When Mo3PtB3 (No. 63) is calculated with r2SCAN, the mean atoms-in-molecules (AIM) charge on Mo is 0.85 e, the mean atoms-in-molecules (AIM) charge on Pt is -0.99 e and the mean atoms-in-molecules (AIM) charge on B is -0.52 e.
We ran r2SCAN on NiCu5 (C2/m) and found that its mean atoms-in-molecules (AIM) charge on Ni is -0.09 e and its mean atoms-in-molecules (AIM) charge on Cu is 0.02 e.
We ran r²SCAN+rVV10 on C6H9N3O5S (No. 9) and found that its mean atoms-in-molecules (AIM) charge on C is 0.02 e, its mean atoms-in-molecules (AIM) charge on H is 0.33 e, its mean atoms-in-molecules (AIM) charge on O is -0.90 e, its mean atoms-in-molecules (AIM) charge on N is -0.60 e and its mean atoms-in-molecules (AIM) charge on S is 3.23 e.
We ran r2SCAN on Y4RuIr3 (I4/mmm) and found that its mean atoms-in-molecules (AIM) charge on Y is 1.65 e, its mean atoms-in-molecules (AIM) charge on Ru is -1.29 e and its mean atoms-in-molecules (AIM) charge on Ir is -1.77 e.
When SrAu4Ga2Al (R-3m) is calculated with r2SCAN, the mean atoms-in-molecules (AIM) charge on Sr is 1.44 e, the mean atoms-in-molecules (AIM) charge on Au is -1.07 e, the mean atoms-in-molecules (AIM) charge on Ga is 0.43 e and the mean atoms-in-molecules (AIM) charge on Al is 1.98 e.
When Sc3MgRh4 (No. 166) is calculated with r2SCAN, the mean atoms-in-molecules (AIM) charge on Sc is 1.57 e, the mean atoms-in-molecules (AIM) charge on Mg is 1.57 e and the mean atoms-in-molecules (AIM) charge on Rh is -1.57 e.
We ran r²SCAN+rVV10 on C4H8ClNO2S (No. 14) and found that its mean atoms-in-molecules (AIM) charge on C is 0.34 e, its mean atoms-in-molecules (AIM) charge on H is 0.31 e, its mean atoms-in-molecules (AIM) charge on O is -1.25 e, its mean atoms-in-molecules (AIM) charge on N is -1.36 e, its mean atoms-in-molecules (AIM) charge on S is 0.77 e and its mean atoms-in-molecules (AIM) charge on Cl is -0.74 e.
We ran r²SCAN+rVV10 on Pb3(BO3)2 (C2/m) and found that its mean atoms-in-molecules (AIM) charge on Pb is 1.40 e, its mean atoms-in-molecules (AIM) charge on B is 2.39 e and its mean atoms-in-molecules (AIM) charge on O is -1.50 e.
We ran r²SCAN+rVV10 on YScBr6 (No. 5) and found that its mean atoms-in-molecules (AIM) charge on Y is 2.09 e, its mean atoms-in-molecules (AIM) charge on Sc is 1.92 e and its mean atoms-in-molecules (AIM) charge on Br is -0.67 e.
When HfCu5Zn7 (No. 44) is calculated with r2SCAN, the mean atoms-in-molecules (AIM) charge on Hf is 1.60 e, the mean atoms-in-molecules (AIM) charge on Cu is -0.29 e and the mean atoms-in-molecules (AIM) charge on Zn is -0.02 e.
We ran r2SCAN on Sc2VGaN (No. 123) and found that its mean atoms-in-molecules (AIM) charge on Sc is 1.53 e, its mean atoms-in-molecules (AIM) charge on V is 0.79 e, its mean atoms-in-molecules (AIM) charge on Ga is -1.86 e and its mean atoms-in-molecules (AIM) charge on N is -1.98 e.
We ran r2SCAN on Pd6PtSi (No. 148) and found that its mean atoms-in-molecules (AIM) charge on Pd is -0.24 e, its mean atoms-in-molecules (AIM) charge on Pt is -0.30 e and its mean atoms-in-molecules (AIM) charge on Si is 1.72 e.
We ran r2SCAN on SrRhCu2 (Pmmn) and found that its mean atoms-in-molecules (AIM) charge on Sr is 1.38 e, its mean atoms-in-molecules (AIM) charge on Rh is -0.88 e and its mean atoms-in-molecules (AIM) charge on Cu is -0.25 e.
We ran r2SCAN on Na6ZnSn2 (No. 12) and found that its mean atoms-in-molecules (AIM) charge on Na is 0.76 e, its mean atoms-in-molecules (AIM) charge on Zn is -0.57 e and its mean atoms-in-molecules (AIM) charge on Sn is -2.00 e.
When LaCoGe2 (No. 65) is calculated with r2SCAN, the mean atoms-in-molecules (AIM) charge on La is 1.50 e, the mean atoms-in-molecules (AIM) charge on Co is -0.26 e and the mean atoms-in-molecules (AIM) charge on Ge is -0.62 e.
We ran r²SCAN+rVV10 on Cs2ReI4Cl2 (No. 12) and found that its mean atoms-in-molecules (AIM) charge on Cs is 0.83 e, its mean atoms-in-molecules (AIM) charge on Re is 1.31 e, its mean atoms-in-molecules (AIM) charge on I is -0.44 e and its mean atoms-in-molecules (AIM) charge on Cl is -0.61 e.